compound  system  method  remark  result
InGaZnO4 (R3m) with [Pb_Ga] = 7.7×10²⁰ cm⁻³ (6.25% of all Ga sites)  ordered uncharged dopants in a crystal with separate gallium and zinc layers, r2SCAN-optimized lattice of the undoped material, spin-orbit effects ignored  LAK on r²SCAN geometries  not checked against measurements  theoretical mean energy of the majority-spin impurity band in the gap (above the valence band edge) 1.36 eV; theoretical bottom of the majority-spin impurity band in the gap (above the valence band edge) 1.13 eV; theoretical top of the majority-spin impurity band in the gap (above the valence band edge) 1.41 eV; filling of the majority-spin impurity band in the gap 100 %; share on Pb of the majority-spin impurity band in the gap 33 %; share on Pb's neighbors of the majority-spin impurity band in the gap 47 %
cubic BN (F-43m) with C at 1.56% of the B positions and a dopant density of 1.3 × 10²¹ /cm³  periodically repeated neutral impurity with 3m point symmetry, at the pure host's r2SCAN lattice constants, SOC not included  TASK on r²SCAN geometries  not checked against measurements  theoretical mean energy of the majority-spin impurity band in the gap (above the valence band edge) 3.56 eV; theoretical bottom of the majority-spin impurity band in the gap (above the valence band edge) 3.36 eV; theoretical top of the majority-spin impurity band in the gap (above the valence band edge) 3.64 eV; filling of the majority-spin impurity band in the gap 100 %; share on C of the majority-spin impurity band in the gap 45 %; share on C's neighbors of the majority-spin impurity band in the gap 32 %
BP (F-43m) with O on 3.12% of the P sites (1.3×10²¹ cm⁻³)  periodic array of neutral dopants, at the undoped r2SCAN lattice, site symmetry 3m, no spin-orbit coupling  DFT-r2SCAN  not checked against measurements  theoretical mean energy of the majority-spin impurity band in the gap (above the valence band edge) 0.61 eV; theoretical bottom of the majority-spin impurity band in the gap (above the valence band edge) 0.46 eV; theoretical top of the majority-spin impurity band in the gap (above the valence band edge) 0.69 eV; filling of the majority-spin impurity band in the gap 100 %; share on O of the majority-spin impurity band in the gap 6 %; share on O's neighbors of the majority-spin impurity band in the gap 42 %
GaN (space group P63mc) doped with 2.7×10²¹ cm⁻³ Pb (6.25% of the Ga sublattice)  neutral dopants arranged periodically, fixed undoped r2SCAN cell, without spin-orbit interaction  TASK on r²SCAN geometries  not checked against measurements; its carriers are neither clearly free nor bound  theoretical mean energy of the majority-spin impurity band in the gap (above the valence band edge) 2.54 eV; theoretical bottom of the majority-spin impurity band in the gap (above the valence band edge) 1.63 eV; theoretical top of the majority-spin impurity band in the gap (above the valence band edge) 2.88 eV; filling of the majority-spin impurity band in the gap 81 %; share on Pb of the majority-spin impurity band in the gap 33 %; share on Pb's neighbors of the majority-spin impurity band in the gap 55 %
GaN (space group P63mc) doped with 1.2×10²¹ cm⁻³ Sn (2.78% of the N sublattice)  neutral dopants arranged periodically, fixed undoped r2SCAN cell, without spin-orbit interaction  TASK on r²SCAN geometries  not checked against measurements  theoretical mean energy of the majority-spin impurity band in the gap (above the valence band edge) 1.43 eV; theoretical bottom of the majority-spin impurity band in the gap (above the valence band edge) 1.01 eV; theoretical top of the majority-spin impurity band in the gap (above the valence band edge) 1.87 eV; filling of the majority-spin impurity band in the gap 100 %; share on Sn of the majority-spin impurity band in the gap 34 %; share on Sn's neighbors of the majority-spin impurity band in the gap 23 %